Calculated properties

Calculations on SrSO in #44 (on the lattice of CaSO) with GW (G₀W₀@r²SCAN) yield a calculated lowest direct bandgap of 3.592 eV. With Hartree-Fock, we obtain for Pt8SeS7 in #1 (-0.8% uniaxial strain along [010]) a calculated E_gap of 8.97 eV. With SOGGA11, we obtain for CuSnAgIn in #25 a calculated E_gap of 0.00 eV. With evGW0@r²SCAN, we obtain for M-carbon (C) a calculated E_gap of 4.93 eV. Measurements on C (phase not stated) find a band gap of 5.2 eV. With PET-OMat-S (machine-learned potential), we obtain for YbIn2O4 in #12 an atomic volume of 15.3 Å^3/atom. With BLYP, we obtain for NaInHfF6 in P312 (+3% biaxial strain in the (10-10) plane, other dimensions held) a conduction-band effective mass of 0.77 m0. Calculations on C6H14N2Te10 in #2 (-1.6% uniaxial strain along [100]) with rVV10 yield a longest center-to-vertex distance in the H coordination polyhedron of 1.733 Å and an average strain perpendicular to the loading direction of 0.476 %. Calculations on CdGeI4 in #12 with rMGGAC yield a calculated E_gap of 2.69 eV.